MgNi₂P₂ (space group Fmmm, #69) by PET-OMat-S (machine-learned potential) → atomic volume 13.4 Å3/atom
WFe₄ (space group I4/mmm, #139) by rVV10 (remark: doubtful: it includes the strain energy of another functional's geometry) → ΔEf 0.04 eV atom⁻¹
Ag₂CdGeSe₄ (space group I4̄, #82) by DFT-PBEsol → compression modulus 56 GPa
chalcopyrite copper indium sulfide (space group I4̄2d, #122) by MGGAC → calculated E_gap 0.65 eV [observed: band gap = 1.5 eV (chalcopyrite)]
KNaCdSe₂ (space group I4̄m2, #119), at the lattice parameters of KNaCdTe₂ by DFT-r2SCAN → nearest-neighbor distance averaged over all atoms 3.060 angstrom, average Se-site bond length (4 nearest neighbors) 2.814 angstrom
AgZnGaTe₃ (space group P1, #1) by PET-OMAD-S+D3(BJ) (machine-learned potential) → atomic volume 28.3 Å3/atom
cobalt antimony sulfide (space group Pmn2₁, #31), at the lattice parameters of CoAsS by DFT-r2SCAN → nearest-neighbor distance averaged over all atoms 2.228 angstrom, average Sb-site bond length (4 nearest neighbors) 2.396 angstrom
B2 NiMn (space group Pm-3m), +1.5% uniaxial strain along [111] by DFT-HSE06 (remark: without LO-TO splitting) → top zone-centre optical mode 257 1/cm